| Compound | Case | Functional | Remark | ΔE(free molecule + empty glass → pre-reaction complex) [eV] |
|---|---|---|---|---|
| a-Si:H with C_H = 10 at.% (simulation cell: H12Si108) | reaction Si-H + NH3 → Si-NH2 + H2 of one molecule with one Si-H bond, at one 1.5 Å bond picked for a low transition state, with the attacked Si bonded to H at 1.50, Si at 2.32, Si at 2.36 and Si at 2.37 Å, and the leaving H to 1 Si | rev-vdW-DF2 on r2SCAN+rVV10 geometries | not checked against measurements; a learned potential made the glass; some cells of the glass have a lower form | -0.11 |
| a-SiC:H (42 at.% H, Si40C44H60) | reaction Si-C + HBr → Si-Br + H-C of one molecule with one Si-C bond, at one 1.88 Å bond picked as typical, with the attacked Si bonded to 4 C, and the leaving C to 2 H and 2 Si at angles of 107°, 108° and 111° to the bond | PBE0-D3(BJ) on r2SCAN+rVV10 geometries | not checked against measurements; the glass is a bond-switching model | -0.36 |
| amorphous InGaZnO4 | reaction Zn-O + H2 → Zn-H + H-O of one molecule with one Zn-O bond, at one 2.05 Å bond picked as typical, with the attacked Zn bonded to 5 O, and the leaving O to 2 In and 2 Zn at angles of 94°, 101° and 118° to the bond | r2SCAN+rVV10 | not checked against measurements; a learned potential made the glass; the search is unsure in glasses with a metal | 1.21 |
| amorphous Si36O75H6 cell representing SiO2 with one OH per six silicon atoms | reaction Si-O + HBr → Si-Br + H-O of one molecule with one Si-O bond, at one 1.61 Å bond picked as typical, with the attacked Si bonded to 4 O, and the leaving O to 2 Si at an angle of 170° to the bond | r2SCAN+rVV10 | not checked against measurements; the glass is a bond-switching model | -0.22 |